Relaxed structures from a DFT study of the gas-phase protolysis Rh(Me-amd)(CO)2 + CH3SH → Rh(CH3S)(CO)2 + HMe-amd; HMe-amd: N,N'-dimethylacetamidine, Me-amd: N,N'-dimethylacetamidinate

They can include metastable forms and fragments. Learned potentials proposed many of the starting structures.

The products' complex (7 C, 13 H, 2 N, 2 O, 1 Rh and 1 S atoms, singlet), relaxed in ωB97X-D3(BJ):
26
pbc="F F F"
Rh 0.157 -0.856 -1.568
C 2.001 -1.308 0.8
H 2.222 -2.056 0.028
H 2.958 -0.884 1.145
H 1.51 -1.833 1.636
N 1.119 -0.299 0.223
C 0.822 0.787 0.859
C 1.338 1.134 2.229
H 2.104 0.432 2.571
H 0.504 1.112 2.947
H 1.76 2.15 2.235
N -0.006 1.686 0.273
C -0.692 2.745 0.991
H -1.387 2.357 1.756
H 0.021 3.43 1.472
H -1.274 3.329 0.265
C -0.821 -1.399 -3.046
O -1.446 -1.733 -3.942
C 1.654 -0.311 -2.58
O 2.561 0.051 -3.176
C -3.023 -2.016 -0.991
H -3.797 -2.228 -0.238
H -3.436 -1.298 -1.713
H -2.789 -2.955 -1.513
S -1.578 -1.352 -0.124
H -0.482 1.313 -0.541
